Calculated properties

| Crystal | Symmetry | Case | Functional | Remark | Result |
|---|---|---|---|---|---|
| Ga5InAs6 | P3m1, trigonal | - | PBEsol | - | ΔE_f -0.27 eV per atom |
| SnS2 (stannic sulfide) | - | freestanding sheet | PET-MAD-S 1.6 (machine-learned potential) | - | mean in-plane stiffness (2D Young's modulus) 67.94 N/m |
| BaSi (barium monosilicide) | Cmcm, orthorhombic | - | SCAN | - | density of states within about 0.2 eV of the Fermi energy 0.260 states/eV per atom |
| Al2O3 (aluminum(III) oxide) | R3m, rhombohedral | neutral O vacancy (site 1 of 3), supercell size: 35 atoms, chemical potential limit: O-rich | r²SCAN | - | defect formation energy 6.27 eV |
| (11-20) ordered Sn0.25Ge0.75 surface | P3m1, trigonal | 6.3 Å film with H-terminated surfaces | PET-OMAD-S (machine-learned potential) | - | surface energy referenced to the bulk and molecular H2 0.329 J/m^2 |
| Fe4ZrBaP4 | C2/m, monoclinic | - | PBE | - | atomic volume 14.9 Å³ per atom |
| CdHgZnSe3 | P3m1 | (11-20) surface, 8.4 Å film | PW91 | doubtful: it includes the strain energy of another functional's geometry | specific surface energy 0.18 J/m^2 |
| PbBaS2 | P21/c, monoclinic | - | PET-OMat-S (machine-learned potential) | - | ΔE_f -1.33 eV per atom |
| ZnSiN2 (zinc silicon nitride) | P3m1, trigonal | (11-20) facet, 7.7 Å thick layer | SevenNet-l3i5 (machine-learned potential) | - | specific surface energy 1.01 J/m^2 |
| ordered Mg0.25Zn0.75S | Pmn21, orthorhombic | - | PBEsol | - | ΔE_f -0.96 eV per atom |
| (11-20) ordered Hg0.25Mg0.75S0.5Se0.5 surface | P3m1, trigonal | 6.2 Å thick layer | MACE-MPA-0 (machine-learned potential) | - | specific surface energy 0.39 J/m^2 |
| V4GaS8 | F-43m | (001) surface, 14.4 Å film | r²SCAN | doubtful | work function φ 5.24 eV |